compound & space group & case & functional & remark & work function [eV] \\
\hline
RhPt2Zn & I4/mmm & (100) surface, 5.8 Å thin film & r2SCAN meta-GGA & - & 5.2 \\
Au2SnBi & Pmmn & (100) surface, 4.4 Å thin film & BLYP & - & 3.8 \\
HfRh2Al5 & I4/mmm & (100) surface, 6.1 Å thin film & r2SCAN meta-GGA & - & 4.5 \\
Sc2Au4ZnGa & R-3m & (10-10) surface, 4.0 Å thin film & r2SCAN meta-GGA & - & 4.0 \\
MgPd2As & Pnma & (001) surface, 11.2 Å thin film & GGA-PBEsol & - & 4.4 \\
MgZnIn & - & thin (11-20)-oriented layer, thickness of about 9 Å, with substitution of the outermost In by Tl & HSE12+SOC & - & 4.2 \\
NbWMn4 & P-3m1 & (10-10) surface, 12.2 Å thin film & r2SCAN meta-GGA & doubtful: the cells may be in different spin or electronic states, so their differences needn't come from the stated change & 4.3 \\
Mg3Y3Zn2Al & P-62m & (10-10) surface, 13.1 Å thin film & HISS & - & 3.2 \\
TiTa2Nb2 & C2/m & (110) surface, 13.0 Å thin film & HISS & - & 4.0 \\
Ir7Rh2 & P-31m & (11-20) surface, 4.7 Å thin film & r2SCAN meta-GGA & - & 5.2 \\
Sc6Ga2N & Fm-3m & (111) surface, 20.1 Å thin film & GGA-PBEsol & - & 3.8 \\
NbMoS2Se2 & Cm & sheet, 2 layers & r²SCAN+D3(BJ) & doubtful & 5.7 \\
FeIrB & - & thin (100)-oriented layer, around 8 Å in thickness, indices relative to the ordered structure's axes, outermost Fe exchanged for Mn & r2SCAN meta-GGA & - & 4.5 \\
Y2GeCl2 & - & neutral Cl-on-Ge antisite in a sheet, 45-atom cell & r2SCAN meta-GGA & - & 3.7 \\
Rh2Si & Pnma & (100) surface, 8.0 Å film & r2SCAN meta-GGA & - & 4.4 \\
Hf2ZrCN2 & Immm & (001) surface, 9.7 Å film & r2SCAN meta-GGA & - & 2.9 \\
Fe3Ni4 & Immm & (110) surface, 10.1 Å film & DFT-LDA & - & 4.9 \\
RhInBi & F-43m & (110) surface, 20.5 Å thin film & GGA-PBEsol & - & 4.4 \\
LaNi4Ge2 & I4/mcm & (101) surface, 5.2 Å thin film & HSE06 hybrid DFT & - & 3.5 \\
RuS & - & isolated sheet & r²SCAN+SOC & - & 4.8 \\
ThPtAl & P-62m & (10-10) surface, 12.5 Å film & r2SCAN meta-GGA & - & 2.9 \\
Sr2Pd & I4/mcm & (100) surface, 11.1 Å thin film & HSE06 hybrid DFT & - & 2.4 \\
Cu3Si & Pm-3m & (111) surface, 4.2 Å thin film & DFT-LDA & - & 5.0 \\
Y3AlN & Cmcm & (110) surface, 13.6 Å thin film & r2SCAN meta-GGA & - & 2.8 \\